Calculated properties

Formula  Space group  System  Method  Remark  Result
o-hafnium dioxide  No. 29  complex formed by the oxygen self-interstitial and the oxygen self-interstitial (O_i–O_i), charge -1, spin 1/2, about C1 symmetry, nucleus: Hf with 8 O at 2.03 to 2.29 Å, 4.29 Å from the atom with the most spin  DD-PBE0 on HSE06 geometries  this charge is never the stable one; the electron may be partly the host's own  spin density integrated over the atom's Voronoi cell 0.017 electrons
4H-carborundum  -  complex formed by a chlorine-for-carbon substitution and a phosphorus-for-carbon substitution (Cl_C–P_C), 4H polytype, charge -1, spin 1/2, on the hexagonal site of C and the quasi-cubic site of C, about C1 symmetry, nucleus: P with 4 Si at 2.10 to 2.15 Å, part of the defect, 4.85 Å from the atom with the most spin  HSE06 hybrid DFT  probably depends on the cell's size  spin density integrated over the atom's Voronoi cell 0.000 electrons
ordered Hf0.5Zr0.5O2  No. 7  complex formed by an aluminum-for-hafnium substitution and a nitrogen-for-oxygen substitution (Al_Hf–N_O), polar orthorhombic phase, Hf and Zr in alternate (001) planes, charge +1, spin 1/2, on the O site with 2 Hf and 1 Zr at a mean 2.11 Å, about C1 symmetry, nucleus: Hf with 7 O at 2.08 to 2.29 Å, 3.13 Å from the atom with the most spin  HSE06 hybrid DFT  -  spin density integrated over the atom's Voronoi cell 0.008 electrons; s-orbital spin population in the atom's PAW sphere 0.001 electrons; net p-electron spin within the atom's projector augmented-wave sphere 0.001 electrons; atomic d spin population ρ_d (PAW sphere) 0.006 electrons
ZB gallium monoarsenide  -  tin-for-arsenic substitution (Sn_As), charge 0, spin 1/2, about C1 symmetry, nucleus: Ga with 3 As at 2.43 to 2.45 Å and 1 Sn at 2.65 Å, 2.65 Å from the atom with the most spin  HSE06 hybrid DFT  probably depends on the cell's size; sensitive to the k-mesh  spin density integrated over the atom's Voronoi cell 0.143 electrons; s-orbital spin population in the atom's PAW sphere 0.006 electrons; net p-electron spin within the atom's projector augmented-wave sphere 0.106 electrons; atomic d spin population ρ_d (PAW sphere) 0.013 electrons